DFT (PBEsol) gives the (11-20) surface of HfZr2NbN4 in P-6m2 (6.2 Å film) a density of states within about 0.2 eV of the Fermi level of 0.543 states/eV per atom.

DFT (r2SCAN) gives the (100) facet of Hf4N3 in I4/mmm, No. 139 (6.7 Å thin film) a mean distance to the nearest neighbour of 2.199 Å, a distance between the film's outermost nuclei of 4.844 Å and a shortest distance between two atoms of 2.133 Å.

HSE06@PBE gives the neutral Va_S defect (site 2 of 5) in HfSn2S5Se in P3m1, No. 156 (36-atom host supercell) a calculated widest gap near the Fermi level of 1.400 eV and a calculated gap between filled and empty levels of 1.400 eV.

WC gives GaAl3B2P6 in Cm, No. 8 (remark: doubtful: it includes the strain energy of another functional's geometry) a formation energy of -0.33 eV/atom.